First-principles data

| Compound | Space group | Theory | Volume-normalized absorption cross section of a small nanosphere in water (400–700 nm) [μm²/μm³] | Volume-normalized absorption cross section of a small nanosphere in water (700–1350 nm) [μm²/μm³] |
|---|---|---|---|---|
| tetragonal TcV$_5$Si$_2$ | No. 115 | r²SCAN | 8.9 | 3.2 |
| tetragonal Al$_2$Au$_2$Sm | No. 129 | r²SCAN | 23 | 5.6 |
| TaRhB3 | Cmcm | r²SCAN | 12 | 4.5 |
| tetragonal AlZn$_3$Ca$_2$Ge$_4$ | No. 115 | r²SCAN | 10 | 5.9 |
| tetragonal Al$_4$Au$_3$MgLa$_2$ | No. 115 | r²SCAN | 19 | 7.7 |
| tetragonal PdCa$_2$SrBa | No. 123 | r²SCAN | 50 | 7.4 |
| cubic SnAu$_2$Sc | No. 225 | r²SCAN | 20 | 3.6 |
| hexagonal GaRhTi | No. 194 | r²SCAN | 15 | 4.9 |